Calculated properties

[rev-vdW-DF2] Ru(acetylacetonato)3 on (0001)-oriented Ru with predeposited Zn at an areal density of 15.7 atoms/nm², 1.59 nm² cell, acac: acetylacetonate (remark: this method missed its lab check on clean surfaces; it binds differently on the clean surface): ΔΔE_ads vs. clean surface (positive = weaker binding) = 2.59 eV
[RPBE on rescaled r²SCAN geometries] copper dialuminide (CuAl2) (I4/mcm), free-standing 1.1 nm thick (100) film, 11 atomic layers, both faces Al-terminated and cut 1.09 Å above the next Al layer, with 3.5 F atoms/nm² adsorbed in an ordered layer on the top face (remark: not checked against measurements; partly reconstructed from the ideal cut): adsorption energy per F atom relative to ½ F2 (negative = bound, no ZPE) = -4.41 eV
[r²SCAN-D4/SMD//B3LYP-D4] Si-H oxidation in Si(OSiH3)(SiH3)2-H by H2O2 with HF in water (Si native oxide cluster model), 3 further explicit waters, etchant at 1 mol/L, its parts already together, multistep oxidation (remark: this method missed its lab check): relative Gibbs energy of the pre-reactive complex (25 °C, separated reactants as zero) = 28.8 kJ mol⁻¹, ΔG‡(TS1) relative to separated reactants (Si–O formation + 3 H transfers, 25 °C) = 64.2 kJ mol⁻¹, Gibbs free energy of the intermediate (adduct) relative to the separated reactants at 25 °C = 69.1 kJ mol⁻¹, Gibbs free energy change from the separate reactants to transition state 2 (O–H bond formation, Si–H and O–O bond rupture, H transfer) at 25 °C = 56.9 kJ mol⁻¹, ΔG of the product complex vs. separated reactants (25 °C) = -419.5 kJ mol⁻¹
[a mean-field microkinetic model on optB88-vdW//rev-vdW-DF2 (worse than guessing on published processes)] thermal ALD of Rh on Rh(211) using Rh(EtCp)(COD) followed by O2, doses: 10 Pa for 2 s then 100 Pa for 10 s, with 5 s purges, cod: 1,5-cyclooctadiene (remark: this model missed its lab check; depends on steps whose barriers are unknown; every site acts as a step edge in the model; the precursor already loosens a ligand as it lands; the model has no sink for the precursor's carbon, so any that stays limits growth; no sign that the precursor is stable; crowding rests on a rough rule; saturation is unsure, as dense layers rebuild the surface): upper bound of the ALD temperature window, 50–400 °C scan = 400 °C
[PBEsol] hydroxylated α-cristobalite SiO2(101) (single silanols, 4.9 OH/nm²), band of the antisymmetric C-H stretch of CH3 bonded to Si (6 modes per cell) at the reacting site before the step O-SiMe3* + AlMe3 → O-AlMe2* + SiMe4 (earlier: SiMe3(NMe2) binds at O-H and loses NMe2 as HNMe2), 1.6 nm² cell (remark: not checked against measurements): IR intensity per cell from the dynamic dipole normal to the surface = 7.8 km/mol
[HSE06] 3C-silicon carbide, Ga-for-Si substitution, net spin 1 μB at charge 0 and 0 μB at charge -1: (0/-) CTL above the VBM = 0.29 eV, (0/-) CTL below the CBM = 1.94 eV [experiment: SiC (3C, F-43m): defect level above the valence band = 0.34 eV (for Ga, acceptor), defect level above the valence band = 343 meV (for Ga, acceptor, photoluminescence)]
[transition-state theory with Eckart tunneling on PW6B95-D3(BJ)//ωB97X-D3(BJ)] gas-phase abstraction channel Ru(cymene)(chd) + CH3 → Ru(cyclo[C(CH(CH3)2)CHCHC(CH2)CHCH])(chd) + CH4, chd: 1,3-cyclohexadiene, cymene: p-cymene (remark: not checked against measurements): log10(k_∞/cm³ molecule⁻¹ s⁻¹) at 100 °C = -17.7, log10(k_∞/cm³ molecule⁻¹ s⁻¹) at 200 °C = -17.0, log10(k_∞/cm³ molecule⁻¹ s⁻¹) at 300 °C = -16.5, log10(k_∞/cm³ molecule⁻¹ s⁻¹) at 400 °C = -16.0
[LAK on r²SCAN geometries] amorphous In-Ga-Zn oxide (In:Ga:Zn = 1:3:2), Ga atom (bonded to 4 O; 3.96 Å from the defect) at interstitial H (charge +1; as a hydroxyl; nearest metals Zn at 2.4 Å, In at 2.5 Å, Zn at 2.6 Å, Ga at 2.8 Å and Zn at 3.5 Å) (remark: such values missed their lab check; a learned potential made the glass): nuclear quadrupole coupling constant C_Q of ⁷¹Ga = 15.9 MHz
[r²SCAN on HSE06 geometries] ordered Hf0.5Zr0.5O2 (Pc), Ga-for-Hf substitution neighboring a Ga-for-Hf substitution, polar orthorhombic phase, Hf and Zr in alternate (001) planes, charge -1, spin 1/2, about C1 symmetry, nucleus: Ga with 6 O at 1.90 to 2.16 Å, part of the defect, 1.9 Å from the atom with the most spin (remark: this charge is never the stable one; the isotropic part lacks core polarization; in a test radical the isotropic part was over 25% off the all-electron value): isotropic hyperfine parameter a(⁶⁹Ga) = -107 MHz, anisotropic part (A∥ − a_iso)/2 of the ⁶⁹Ga hyperfine interaction = 0.79 MHz
[HSE06 ΔSCF on r²SCAN geometries] amorphous oxide with a metal composition of In:Ga:Zn = 1:4:1, Ga atom (with a share of the trapped electrons; neighbours O at 1.88, 1.90, 2.05 and 2.14 Å; nearest metal Ga at 2.44 Å; 3.93 Å from the defect) at an O vacancy holding one H (charge -1; as H on metal; the missing O was bonded to 1 In, 2 Ga and 1 Zn; nearest metals Ga at 1.7 Å, Zn at 2.1 Å, In at 2.3 Å, Ga at 2.6 Å and Ga at 3.4 Å) (remark: not checked against measurements; a learned potential made the glass; metals trap two of the electrons, and in HSE06 such forms are almost never as stable as charge +1; includes a lasting rearrangement of the glass; without the cell's charged background, about 0.2 eV higher per unit of positive charge): ΔBE(Ga 2p) relative to the Ga mean in the defect-free film = -0.47 eV
[binary-encounter-Bethe (BEB) theory on Hartree-Fock orbitals with an ωB97M-V threshold] gaseous IrCp(CO)(NCMe), name: (acetonitrile)(carbonyl)(cyclopentadienyl)iridium (remark: not checked against measurements): 50 eV total electron ionisation (EI) cross-section = 22.7 Å², 70 eV total electron ionisation (EI) cross-section = 24.4 Å², 100 eV total electron ionisation (EI) cross-section = 24.1 Å², 200 eV total electron ionisation (EI) cross-section = 19.6 Å², 500 eV total electron ionisation (EI) cross-section = 11.7 Å², 1000 eV total electron ionisation (EI) cross-section = 7.17 Å²
[rev-vdW-DF2] reaction Sc(MeCp)3* + H* → Sc(MeCp)2* + MeCpH* on Sc/Si-terminated ScSi(010) (axes c < a < b), MeCpH: 1-methylcyclopentadiene (remark: the saddle is only one stage's, and another may be higher; DFT didn't follow the whole path): stretched Sc-C bond length in the TS geometry (bond breaking) = 2.37 angstrom, length of the forming C-H bond in the transition state = 1.53 angstrom, rigid-slab imaginary frequency at the first-order saddle point, given as a positive number = 852 cm-1, Bader charge on the adsorbate in the transition state (net) = -1.02 e, ΔE_ZPE‡ for the forward reaction = -0.03 eV
[r²SCAN on HSE06 geometries] monoclinic hafnium oxide, Sn-for-Hf substitution neighboring a Sn-for-Hf substitution, charge +1, spin 1/2, about C1 symmetry, nucleus: O with 3 Hf at 2.03 to 2.16 Å, 2.83 Å from the atom with the most spin: ¹⁷O quadrupole coupling constant = -1.20 MHz, spin-up minus spin-down electron count in the atom's Voronoi cell = 0.059 electrons
[r²SCAN on HSE06 geometries] corundum (alumina), Zn-for-Al substitution neighboring an O monovacancy, charge +2, spin 1/2, about C1 symmetry, nucleus: Zn with 5 O at 1.90 to 2.01 Å, part of the defect, 2.0 Å from the atom with the most spin: quadrupole coupling constant of ⁶⁷Zn = 8.34 MHz, spin-up minus spin-down electron count in the atom's Voronoi cell = 0.129 electrons
[HSE06] ordered Mg0.5Zn0.5Se (P-4m2), Pb-for-Mg substitution, an ordered alloy: nearest-neighbour distance d_NN of Pb (neighbour: Se), charge +2 = 2.63 angstrom, off-center distance of the Pb dopant, charge state +2 = 0.01 angstrom, nearest-neighbour distance d_NN of Pb (neighbour: Se), charge 0 = 2.85 angstrom, off-center distance of the Pb dopant, charge state 0 = 0.02 angstrom
[PBEsol on HSE06 geometries] aluminum nitride (AlN), C-for-N substitution neighboring a Ga-for-Al substitution, charge +1, spin 1, about C1 symmetry, nucleus: C with 3 Al at 1.98 to 2.15 Å and 1 Ga at 2.00 Å, part of the defect and with the most spin: isotropic ¹³C hyperfine coupling constant = 26.0 MHz, b(¹³C) (where A∥ = a + 2b) = -23.9 MHz, spin-up minus spin-down electron count in the atom's Voronoi cell = 1.037 electrons
[LAK ΔSCF on r²SCAN geometries] amorphous SiO2 between W(110) electrodes with 1.8 more O per nm², O atom (bonded to 1 Si at 1.60 Å and 1 La at 2.20 Å with an angle of 137°; bonded to the added La; 4.5 Å into the amorphous SiO2 from the electrode's outer plane) at La on Si's site (3.0 Å into the amorphous SiO2 from the electrode's outer plane) in a stack (remark: atoms' shifts narrowly missed their lab check; one small model of the interface; the stack has a lower, rebuilt form; includes a wider rearrangement of the stack; atoms move off their sites; the oxide's binding energies are probably too high): O 1s BE (vs. E_F, calibrated to one measured line) = 530.73 eV
[RPBE] three-coordinated Si dangling-bond site (all three neighbours O) near the interface of SiO2 on a Si(001) substrate, interface model 3, 3.6 Å into the amorphous SiO2 from interface 2, total charge 0, reaction: Si• + H2S → Si-SH + H (remark: one path at one site in one model; not checked against measurements): reaction energy, ΔE = 0.27 eV
[r²SCAN+rVV10] one B atom on suspended 1H-WS2 monolayer with a closest-spaced top–bottom pair of S vacancies, at the transition state for passing through (remark: bonds of the sheet break open): distance from the centre plane of the sheet = 0.01 angstrom, Bader net charge Q_B = -0.69 e, local moment of B in the PAW sphere = 0.04 μ_B, distance d(B–W) from the guest B to the sheet's closest W = 1.98 angstrom, maximum displacement of the membrane atoms = 0.39 angstrom, membrane deformation energy = 2.18 eV
[TASK] vacant O site near the boundary between non-crystalline HfO2 and non-crystalline In2O3, 3.7 Å into the amorphous In2O3 from interface 1, at a site bonded to 3 In (remark: one site in one model; a lower structure may be missing; the same calculation in HSE06 missed its lab check): effective U for charge state +1 = -1.06 eV
[r²SCAN] diffusion of the interstitial N in bulk B20 CoSi (remark: this method missed its lab check): diffusion barrier = 1.09 eV
[r²SCAN+rVV10] polar Pca2₁ orthorhombic ZrO2, (011) film at -1% biaxial strain, uniform polarization reversal with oxygen crossing the cation planes, through Pbcm (remark: this method missed its lab check; real films switch at far lower fields): intrinsic E_c from the steepest slope of the path (forward) = 13.9 MV/cm, intrinsic E_c from the steepest slope of the path (backward) = 13.9 MV/cm
[r²SCAN+rVV10 on r²SCAN geometries] low-density amorphous SiO2 with a single Ir interstitial, charge -1, Fermi level at mid-gap, mean over cells' lowest sites (remark: not checked against measurements; the glass is a bond-switching model): heat of solution relative to bulk Ir = 5.98 eV, incorporation energy relative to an isolated Ir atom = -1.59 eV
[r²SCAN on HSE06 geometries] hafnon (hafnium silicate), F-for-O substitution neighboring an Y-for-Hf substitution, charge -1, spin 1/2, about Cs symmetry, nucleus: O with 1 Si at 1.64 Å and 2 Hf at 2.12 to 2.18 Å, 2.88 Å from the atom with the most spin (remark: this charge is never the stable one): ¹⁷O quadrupole coupling constant = -2.53 MHz, spin-up minus spin-down electron count in the atom's Voronoi cell = 0.067 electrons